Ir self-diffusion along the coincidence interface of Ir(111) with Ta-terminated WC-type TaN(0001), matched at 16:13 surface cells, rotated by 13.9°, TaN strained by 2.7% and 2.7% by RPBE (remark: the same calculation in r2SCAN missed its lab check; an idealized interface) => E<sub>m</sub>^vac along [-101] for Ir 1.73 eV, E<sub>m</sub>^vac along [1-21] for Ir 1.73 eV, E<sub>m</sub>(Ir_i) along [-101], self-interstitial 2.25 eV, E<sub>m</sub>(Ir_i) along [1-21], self-interstitial 2.25 eV